* Br$_4$F$_2$Rb$_2$V(100) surface (I4/mmm, tetragonal), 11.2 Å thin film: HSE03 magnetic moment per atom 0.11 μB/atom
* SSb$_4$Sc$_5$(110) surface (I4/mmm, tetragonal), 11.4 Å thin film: DFT (r2SCAN) surface formation energy 0.48 J m-2
* Ag$_4$Zn$_3$(100) surface (I4/mmm, tetragonal), 6.1 Å thin film: PET-MAD-S 1.6 (machine-learned potential) (remark: doubtful: the cells may differ in a second way, such as a distortion that only some of them made, so their differences needn't come from the stated change) surface formation energy 1.04 J m-2
* Cu3VSe3S (R3m): MACE-MPA-0+D3(BJ) (machine-learned potential) incompressibility 43 GPa